At the r2SCAN+rVV10 level, the etch step (*Si)(*SiH)2SiH + I(g) → (*Si)(*SiH)2Si• + HI(g) (I• taking H) on H-terminated Si(110) (one H per surface Si atom) (cell area 1.25 nm²) (remark: not checked against measurements; without the halogen atom's spin-orbit coupling) shows an adsorption energy of the pre-reaction complex (negative if exothermic) of -0.50 eV and an energy of reaction for infinitely separated reactants and products of 0.07 eV. At the HSE06-D3(BJ)//r2SCAN+rVV10 level, the reaction Sb(CH3)3(g) → Sb(CH3)2* + CH3* (dissociative adsorption; the two halves go to facing atoms of two dimer rows) at whichever two nearby dimer atoms give the lowest path (bare Ge and bare Ge) on bare germanium (001) wafer surface, 2×1 reconstructed (2.56 nm² supercell) (remark: not checked against measurements) shows a precursor-state adsorption energy before reaction (negative = bound) of -1.74 eV, a reaction energy with the separated reactants as the zero of energy, to the product of -1.92 eV and a reaction energy at the most stable site found, from separated reactants to product of -2.51 eV. According to HSE06-D3(BJ)//r2SCAN+rVV10 with a CCSD(T) cluster correction, the reaction O-AlMe2* + H2O2 → O-AlMe(OMe)* + H2O (oxidant's insertion; following O-H* + AlMe3 → O-AlMe2* + CH4; the grafted Al is bonded to one O and one OH of the surface) on (101) surface of α-cristobalite SiO$_2$ with 4.9 Q³ silanols per nm² (cell area 1.63 nm²) (remark: not checked against measurements) has an energy of adsorption of the unreacted species (exothermic taken as negative) of -0.78 eV, an energy of reaction ΔE$_r$ (reactants and products both separated) of -4.38 eV, a ΔE$_{rxn}$ from separated reactants to products still adsorbed on the surface of -4.95 eV and a gaseous product desorption energy of 0.57 eV. At the ωB97M-V//r2SCAN+rVV10 level, the reaction N-H* + Sb(NMe2)3 → N-Sb(NMe2)2* + HNMe2 (first ligand exchange) on β-Si3N4(0001) with 6.0 NH2 and 6.0 NH per nm² (1.50 nm² cell) (remark: not checked against measurements) shows a precursor-state adsorption energy before reaction (negative = bound) of -0.74 eV, an E$_{rxn}$ (separated products vs. separated reactants) of -0.63 eV, a reaction energy for the lowest-energy site found, between separated reactants and separated products of -0.67 eV and a reaction energy to the adsorbed product state, referenced to the separated reactants, before desorption of -0.12 eV. At the rev-vdW-DF2//r2SCAN+rVV10 level, the etch step CH2F2(g) → CH2F (on 1 Hf and 1 O) + F (on 2 Hf), with the surface's Hf-O parted (CH2F2 breaking its C-F bond) on bare m-HfO$_2$(001) surface (1.06 nm² supercell) (remark: not checked against measurements; the surface is metastable, as it has a lower form) shows an adsorption energy of the unreacted molecule (negative = exothermic) of -0.61 eV and a reaction energy with the separated reactants as the zero of energy of -3.05 eV.